DFT results

Compound & System & Method & Remark & Change in atomic-sphere s occupancy Δn_s (same atom, with the defect minus without) \\
\hline
low-density amorphous structure of InGaZnO₄ at 5.24 grams per cubic centimetre & In atom (with a share of the trapped electrons; neighbours O at 2.05, 2.16 and 2.30 Å; nearest metal In at 2.76 Å; 2.13 Å from the defect) at an O vacancy (charge 0; the missing O was bonded to 2 In and 2 Zn; nearest metals In at 2.1 Å, In at 2.1 Å, Zn at 2.5 Å, Zn at 2.6 Å and Ga at 3.7 Å) & DFT-r2SCAN & a learned potential made the glass; includes a lasting rearrangement of the glass & 0.15 \\